* indium gallium zinc oxide (No. 10), complex of a tungsten substitutional on indium and a zinc vacancy (WIn–VZn), row-ordered Ga/Zn, charge state 0, S = 1/2, In site with 6 O neighbors at an average distance of 2.19 Å, approximately C1 symmetry: PBEsol on HSE06 geometries (remark: sensitive to the k-mesh) net spin on all the Ga atoms 0.03 electrons, net spin on all the In atoms 0.07 electrons, net spin on all the O atoms 0.27 electrons, net spin on all the W atoms 0.60 electrons, net spin on all the Zn atoms 0.03 electrons
* antipolar orthorhombic (Pbca) ZrO2 with In on 6.25% of the cation sites and compensating vacancies on 1.56% of the O sites, clamped to the polar phase's (001) plane at +2% biaxial strain, in its own lowest orientation, one quasi-random Zr30In2O63 cell: r²SCAN+rVV10 mean Bader charge of In 2.00 e, mean Bader charge of Zr 2.69 e, mean Bader charge of O -1.34 e
* 2H-WS2 (P63/mmc), Mo on W's site next to interstitial H, 2H polytype, at the measured lattice, charge +1, atom: Mo with 6 S at 2.40 Å, part of the defect: HSE06 ΔSCF on r²SCAN geometries (remark: such values missed their lab check, which had only other elements) core-level Mo 3d binding-energy shift (relative to Mo on W's site at charge 0) 0.44 eV
* Mo(110), with half a layer of O in threefold hollows (2×1), one impact of a neutral 35 eV Ar atom, incident along the normal, aimed at a point 0.1 Å from the highest atom, which is O, on a line that passes 0.10 Å from O 1.1 Å above the top and 1.65 Å from Mo at the top, slab at 0 K, at the moment of the greatest force on the projectile: r2SCAN (remark: not checked against measurements; one trajectory, not a mean) potential energy (relative to the slab at rest and the projectile far away) 16.58 eV
* the reaction Al(Me-amd)(CH3)2* → Al(CH3)2* + Me-amd* on Al/Cu-terminated η2-CuAl(001) (axes b < c < a), Me-amd: N,N'-dimethylacetamidinate: harmonic transition-state theory on RPBE//rev-vdW-DF2 (remark: no saddle was found on the path) log10 of the forward rate constant in s⁻¹ (200 °C) 13.0, log10 of the forward rate constant in s⁻¹ (300 °C) 13.1, log10 of the forward rate constant in s⁻¹ (400 °C) 13.1, log10 of the backward rate constant in s⁻¹ (300 °C, per site at unit coverages) 7.9, log10 of the reaction probability per collision from the gas (300 °C) -7.8
* elemental ruthenium (No. 225), compressed along the [110] axis, cell otherwise free to relax: PBEsol true compressive stress (at 0.8% compressive strain) 4.30 GPa, true compressive stress (at 2% compressive strain) 11.3 GPa, true compressive stress (at 4% compressive strain) 24.6 GPa, true compressive stress (at 6% compressive strain) 40.6 GPa
* Aurivillius-phase SrBi2Ta2O9 (Cmc21), C on Ta's site: DD-RSH-CAM distance from the C atom to its nearest neighbour, O (charge +3) 1.26 Å, displacement of the C atom from the lattice site (charge +3) 1.22 Å, distance from the C atom to its nearest neighbour, O (charge +2) 1.27 Å, displacement of the C atom from the lattice site (charge +2) 1.24 Å, distance from the C atom to its nearest neighbour, O (charge -1) 1.24 Å, displacement of the C atom from the lattice site (charge -1) 1.27 Å
* amorphous gallium-zinc oxide (5:1 Ga:Zn), O atom (bonded to 3 Ga; 3.12 Å from the defect) at an O vacancy (charge 0; the missing O was bonded to 3 Ga and 1 Zn; nearest metals Ga at 1.6 Å, Ga at 1.8 Å, Ga at 2.1 Å, Zn at 2.7 Å and Ga at 3.5 Å): r2SCAN (remark: not checked against measurements; a learned potential made the glass; with the core hole its sign may differ) initial-state O 1s binding-energy shift (relative to its element's mean in the defect-free film) -0.09 eV, initial-state O 1s binding-energy shift (relative to the same atom without the defect) -0.02 eV
* H2O2/F⁻ oxidation of the Si-H bond in the SiGe cluster model SiH(GeH3)2-H, in water, 3 extra explicit H2O, preassociated etchant at 1 mol/L, multistep oxidation: ωB97M-V/C-PCM//B3LYP-D4 (remark: this method missed its lab check) Gibbs energy barrier at 25 °C (largest rise from the reactants or any minimum reached first) 124.7 kJ/mol, log10 of the Eyring rate per bond in s⁻¹ (25 °C, 1 mol/L of preassociated etchant) -9.1
* amorphous InGaZnO_x (In/Ga/Zn molar ratio 3/2/1), O atom (bonded to 2 In, 1 Ga and 1 Zn; 3.95 Å from the defect) at an O vacancy holding one H (charge -1; as H on metal; the missing O was bonded to 2 In and 1 Ga; nearest metals In at 1.9 Å, In at 2.1 Å, Ga at 2.4 Å, Ga at 3.3 Å and Ga at 3.4 Å): r2SCAN (remark: not checked against measurements; a learned potential made the glass; it may ionize in a larger cell; metals trap two of the electrons, and in HSE06 such forms are almost never as stable as charge +1; without the cell's charged background, about 0.2 eV higher per unit of positive charge; with the core hole its sign may differ) initial-state O 1s binding-energy shift (relative to its element's mean in the defect-free film) 0.28 eV, initial-state O 1s binding-energy shift (relative to the same atom without the defect) -0.04 eV
* polar orthorhombic (Pca21) HfO2 with La on 3.12% of the cation sites and P on 3.12% of the cation sites, stress-free, one quasi-random Hf30LaPO64 cell, single domain, axis 1 the long one and 3 along the polarization as counted from fluorite: HSE06 (remark: not checked against measurements) elastic constant C44 90 GPa, elastic constant C55 72 GPa, elastic constant C66 114 GPa
* bare monoclinic ZrO2(-111), C atom (bonded to 2 H, C and Ga; C-C 1.53 Å, C-Ga 1.99 Å) of intact adsorbed GaEt3, coverage 0.75 per nm²: r²SCAN ΔSCF on r²SCAN+rVV10 geometries (remark: not checked against measurements) core-level C 1s binding-energy shift (relative to C bonded to 2 H, C and Ga in gaseous GaEt3) -1.28 eV, initial-state part of the C 1s shift (relative to C bonded to 2 H, C and Ga in gaseous GaEt3) -0.26 eV, final-state (screening) part of the C 1s shift (relative to C bonded to 2 H, C and Ga in gaseous GaEt3) -1.02 eV
* rhombohedral LaAlO3 (R-3c), Mg on Al's site next to N on O's site, in its lowest form at each charge: HSE06 (remark: rough, as the host's stress is far from linear; not checked against measurements) lowest principal value of the elastic dipole (positive if it expands the crystal) (charge +2, Fermi level at the valence band top) 13.6 eV, middle principal value of the elastic dipole (positive if it expands the crystal) (charge +2, Fermi level at the valence band top) 17.9 eV, highest principal value of the elastic dipole (positive if it expands the crystal) (charge +2, Fermi level at the valence band top) 35.8 eV
* zincblende gallium monophosphide (No. 216), lithium substitutional on gallium (LiGa), charge -1, spin 1/2, about C3v symmetry, nucleus: Ga with 4 P at 2.34 to 2.38 Å, 2.34 Å from the atom with the most spin, mean of 3 alike: HSE06 (remark: the isotropic part lacks core polarization) isotropic ⁶⁹Ga hyperfine coupling a -53.5 MHz, axial ⁶⁹Ga hyperfine coupling b (A∥ = a + 2b) 2.50 MHz
* 4H-carborundum (No. 186), complex of antisite carbon on the silicon sublattice and a sulfur substitutional on carbon (CSi–SC), 4H polytype, 0 charge state, C site with 4 Si neighbors at 1.88–1.90 Å and Si site with 4 C neighbors at 1.88–1.89 Å: r2SCAN (remark: such values missed their lab check; the frozen core may make Si's shifts 10 to 20% too large) initial-state Si 2p binding-energy shift from the perfect crystal (mean over 3 atoms 2.9 Å from the defect's centre) 0.46 eV, initial-state Si 2p binding-energy shift from the perfect crystal (mean over 3 atoms 3.4 Å from the defect's centre) -0.29 eV
* perovskite-type BaZrO3 in which cadmium replaces 1 of the barium atoms in 8 formula units, zero-stress geometry, Pm: r²SCAN+rVV10 (remark: not checked against measurements) mean bond length of Ba 2.900 Å, shortest bond of Ba 2.688 Å, effective coordination number of Ba 10.8, largest displacement of Ba from its ideal site 0.10 Å, mean bond length of Cd 2.399 Å, shortest bond of Cd 2.305 Å
* hydroxylated monoclinic HfO2(-111), with 2.3 terminal OH and 2.3 bridging OH per nm², reaction O-H* + Fe(iPr-amd)2 → O-Fe(iPr-amd)* + HiPr-amd (first ligand exchange; iPr-amd = N,N'-diisopropylacetamidinato), 1.31 nm² cell: rev-vdW-DF2//r²SCAN+rVV10 (remark: r2SCAN+rVV10 missed its lab check on barriers; crowded by its periodic images) activation barrier (from the adsorbed state) 0.49 eV, transition-state energy (relative to the separated reactants) -0.77 eV, reverse barrier (from the adsorbed products) 0.89 eV
* Si-terminated NbSi2(10-12) with 5.9 N per nm² preadsorbed plus a further adsorbed N atom, A = 1.53 nm²: rev-vdW-DF2 (remark: the surface itself rearranges; the layer rearranges into a lower form than its reference) shortest bond from adsorbate N to surface Si 1.70 Å, shortest bond from adsorbate N to surface Nb 2.24 Å
* Hf on Si's site near the interface of SiO2 on Si3N4, 1.3 Å into the amorphous SiO2 from interface 2, at a site bonded to 1 N + 3 O, Fermi level at the VBM of amorphous Si3N4, against hcp Hf and Si: HSE06 (remark: one site in one model; a hybrid's energy for a metal is a doubtful reference; not checked against measurements) formation energy (charge 0) -1.19 eV
* galena (lead monosulfide), tungsten substitutional on lead (WPb): HSE06 distance from the W atom to its nearest neighbour, S (charge +4) 2.38 Å, displacement of the W atom from the lattice site (charge +4) 0.01 Å, distance from the W atom to its nearest neighbour, S (charge +3) 2.44 Å, displacement of the W atom from the lattice site (charge +3) 0.00 Å, distance from the W atom to its nearest neighbour, S (charge +2) 2.48 Å, displacement of the W atom from the lattice site (charge +2) 0.04 Å
* zircon-type hafnium(IV) silicate, complex of an aluminum substitutional on silicon and a fluorine substitutional on oxygen (AlSi–FO), most stable configuration of each charge state: DD-r²SCAN (remark: the supercell may bias an open shell's anisotropy; not checked against measurements) lowest principal value of the elastic dipole (positive if it expands the crystal) (charge +1, Fermi level at the valence band top) 4.7 eV, middle principal value of the elastic dipole (positive if it expands the crystal) (charge +1, Fermi level at the valence band top) 7.0 eV, highest principal value of the elastic dipole (positive if it expands the crystal) (charge +1, Fermi level at the valence band top) 13.5 eV
* N5Ta4 (No. 87), osmium substitutional on tantalum (OsTa): r2SCAN (remark: not checked against measurements) solution energy (against bulk Os and bulk Ta) 4.61 eV
* alpha-Al2O3 (R-3c), C on O's site next to interstitial Cu, charge +1, spin 1, about C1 symmetry, nucleus: O with 4 Al at 1.92 to 2.07 Å and 1 Cu at 2.10 Å, 2.8 Å from the atom with the most spin: PBEsol on HSE06 geometries isotropic ¹⁷O hyperfine coupling a -17.9 MHz, axial ¹⁷O hyperfine coupling b (A∥ = a + 2b) -4.81 MHz, quadrupole coupling eQVzz/h of ¹⁷O 1.66 MHz, net spin on the atom (in its Voronoi cell) 0.058 electrons
* the reaction C2H2* → CHC* + H* on Al/Rh-terminated RhAl(110) precovered with 15.8 Al per nm², 1.01 nm² cell: r²SCAN+rVV10//rev-vdW-DF2 (remark: the same calculation in rev-vdW-DF2 missed its lab check on clean surfaces' barriers; the surface itself rearranges) activation barrier from the adsorbed reactant 1.86 eV, energy of the transition state relative to the gas-phase reactant -0.27 eV, energy of the transition state less that on the clean surface, both relative to the gas 0.84 eV